PbBi₆S₁₀ in R3̄m, #166 by r2SCAN+rVV10 => number of electrons in occupied 6s states per Pb atom 1.9, Pb 6s-band center vs. VBM (occupied states) -6.96 eV, number of electrons in occupied 6p states per Pb atom 1.6, number of electrons in occupied 6s states per Bi atom 2.0, Bi 6s-band center vs. VBM (occupied states) -10.12 eV, number of electrons in occupied 6p states per Bi atom 2.2
ZrTiInAl in P4mm by r²SCAN => number of electrons in occupied 4d states per Zr atom 3.2, centre of gravity of the occupied Zr 4d states with respect to the Fermi energy -1.68 eV, number of electrons in occupied 3d states per Ti atom 2.9, centre of gravity of the occupied Ti 3d states with respect to the Fermi energy -1.22 eV, number of electrons in occupied 5s states per In atom 1.1, centre of gravity of the occupied In 5s states with respect to the Fermi energy -6.18 eV
SrGaMoO₅ in C2/c, #15 by r2SCAN+U => number of electrons in occupied 2p states per O atom 5.0, O 2p-band center vs. VBM (occupied states) -3.73 eV
Sc₄Cu₂AgGa in R3̄m, #166 by r²SCAN => number of electrons in occupied 4s states per Ga atom 1.3, centre of gravity of the occupied Ga 4s states with respect to the Fermi energy -6.65 eV, number of electrons in occupied 4p states per Ga atom 2.9, centre of gravity of the occupied Ga 4p states with respect to the Fermi energy -2.27 eV
TiSbS₂ in R3̄m, #166 by r²SCAN => number of electrons in occupied 3d states per Ti atom 2.8, centre of gravity of the occupied Ti 3d states with respect to the Fermi energy -3.21 eV, number of electrons in occupied 5s states per Sb atom 1.9, centre of gravity of the occupied Sb 5s states with respect to the Fermi energy -8.98 eV, number of electrons in occupied 5p states per Sb atom 2.8, centre of gravity of the occupied Sb 5p states with respect to the Fermi energy -3.40 eV
Ca₃NpPu₂N₆ in C2/m, #12 by r²SCAN => number of electrons in occupied 5f states per Pu atom 5.0, centre of gravity of the occupied Pu 5f states with respect to the Fermi energy -1.43 eV, number of electrons in occupied 2p states per N atom 4.1, centre of gravity of the occupied N 2p states with respect to the Fermi energy -2.93 eV
Mg₃[BPO₄(OH)₃]₂·6H₂O in P1̄, #2 by r2SCAN+rVV10 => number of electrons in occupied 2p states per O atom 5.1, O 2p-band center vs. VBM (occupied states) -3.12 eV
Y₂Rh₄ZnGa₃ in P4̄m2, #115 by r²SCAN => number of electrons in occupied 4s states per Ga atom 1.2, centre of gravity of the occupied Ga 4s states with respect to the Fermi energy -7.07 eV, number of electrons in occupied 4p states per Ga atom 2.2, centre of gravity of the occupied Ga 4p states with respect to the Fermi energy -3.09 eV
CaBi₂PtO₆ in R3, #146 by r²SCAN => number of electrons in occupied 6s states per Bi atom 1.8, Bi 6s-band center vs. VBM (occupied states) -9.29 eV, number of electrons in occupied 6p states per Bi atom 1.4, Bi 6p-band center vs. VBM (occupied states) -4.02 eV, number of electrons in occupied 5d states per Pt atom 7.6, Pt 5d-band center vs. VBM (occupied states) -3.81 eV
PbUHfO6 in P-31c by r²SCAN => number of electrons in occupied 6s states per Pb atom 1.9, Pb 6s-band center vs. VBM (occupied states) -5.45 eV, number of electrons in occupied 6p states per Pb atom 0.8, Pb 6p-band center vs. VBM (occupied states) -3.36 eV, number of electrons in occupied 6d states per U atom 1.7, U 6d-band center vs. VBM (occupied states) -3.76 eV
CaZnSnF₆ in P312, #149 by r²SCAN => number of electrons in occupied 2p states per F atom 5.7, F 2p-band center vs. VBM (occupied states) -3.95 eV
InSe in I4/mcm by r2SCAN+rVV10 => number of electrons in occupied 5s states per In atom 1.4, In 5s-band center vs. VBM (occupied states) -4.70 eV, number of electrons in occupied 5p states per In atom 1.3, number of electrons in occupied 4p states per Se atom 4.5, Se 4p-band center vs. VBM (occupied states) -3.21 eV